- FeCo$_{4}$Al$_{3}$ [P4/mmm]: DFT-r2SCAN ΔE$_{f}$ -0.45 eV per atom
- BaAu$_{2}$Sb$_{2}$ [P2$_{1}$/m]: r2SCAN+rVV10 ΔE$_{f}$ -0.67 eV per atom
- Ti$_{3}$ZnO [Pm$\bar{3}$m]: r2SCAN+rVV10 ΔE$_{f}$ -1.26 eV per atom
- Ca$_{7}$Mg$_{24}$NiO$_{32}$ [Fmmm]: r2SCAN0 ΔE$_{f}$ -2.93 eV per atom
- CaLaMg [P4/nmm]: r2SCAN+rVV10 ΔE$_{f}$ -0.05 eV per atom
- Dy$_{5}$Tl$_{3}$ [I4/mcm]: DFT-r2SCAN ΔE$_{f}$ -0.43 eV per atom
- TiNb$_{4}$In [Cmmm]: DFT-PBEsol ΔE$_{f}$ -0.07 eV per atom
- CaOs$_{2}$P$_{2}$ [I4/mmm]: r2SCAN+rVV10 ΔE$_{f}$ -0.73 eV per atom
- Pr$_{3}$CdN [Pm$\bar{3}$m]: DFT-r2SCAN ΔE$_{f}$ -0.79 eV per atom
- MgZrN$_{2}$ [R$\bar{3}$m]: DFT-HSE06 ΔE$_{f}$ -1.48 eV per atom
- Sr$_{2}$FeUO$_{6}$ [P2$_{1}$/c]: r2SCAN+U ΔE$_{f}$ -3.00 eV per atom
- KNi$_{2}$In$_{9}$ [P6/mmm]: r2SCAN+rVV10 ΔE$_{f}$ -0.19 eV per atom
- InOF [Fddd]: DFT-HSE06 ΔE$_{f}$ -2.10 eV per atom
- AlVO$_{4}$ [P$\bar{1}$]: DFT-r2SCAN ΔE$_{f}$ -2.86 eV per atom
- Ti$_{3}$Co$_{4}$Zn [R$\bar{3}$m]: DFT-r2SCAN ΔE$_{f}$ -0.36 eV per atom
- Sr2MgAl3 [Cm]: DFT-r2SCAN ΔE$_{f}$ -0.23 eV per atom
- Y$_{7}$In$_{3}$N$_{2}$ [Cmmm]: r2SCAN+rVV10 ΔE$_{f}$ -1.08 eV per atom
- Hf$_{2}$TaRu$_{5}$B$_{2}$ [P4/mbm]: DFT-r2SCAN ΔE$_{f}$ -0.76 eV per atom
- In(TeO$_{3}$)F [P2$_{1}$/m]: DFT-r2SCAN ΔE$_{f}$ -1.66 eV per atom
- La$_{8}$P$_{4}$Se$_{3}$ [C2/m]: DFT-r2SCAN ΔE$_{f}$ -1.91 eV per atom
- LuNi$_{4}$As$_{2}$ [P4$_{2}$/mnm]: DFT-r2SCAN ΔE$_{f}$ -0.62 eV per atom
- ZrSiTe [P4/nmm]: DFT-r2SCAN ΔE$_{f}$ -0.90 eV per atom
- Li2TeS3 [P21/c]: DFT-r2SCAN ΔE$_{f}$ -0.80 eV per atom
- Sc$_{4}$In$_{2}$N [I4/mmm]: r2SCAN+rVV10 ΔE$_{f}$ -0.95 eV per atom
- Sc$_{3}$RuC$_{4}$ [Immm]: r2SCAN+rVV10 ΔE$_{f}$ -0.61 eV per atom
- Ti$_{3}$TaAl$_{2}$C$_{2}$ [P3m1]: r2SCAN+rVV10 ΔE$_{f}$ -0.77 eV per atom
- CdIn2GeN4 [I-42m]: r2SCAN+rVV10 ΔE$_{f}$ -0.15 eV per atom
- MgSc$_{2}$Se$_{4}$ spinel: DFT-r2SCAN ΔE$_{f}$ -1.83 eV per atom
- CaY3 [P63/mmc]: DFT-r2SCAN ΔE$_{f}$ 0.07 eV per atom
- KCaNb$_{2}$O$_{6}$ [Cmmm]: r2SCAN+rVV10 ΔE$_{f}$ -2.99 eV per atom
- Bi$_{2}$MgO$_{5}$ [Pbca]: DFT-HSE06 ΔE$_{f}$ -1.35 eV per atom
- MnCo$_{2}$Ga$_{4}$ [R$\bar{3}$m]: DFT-r2SCAN ΔE$_{f}$ -0.23 eV per atom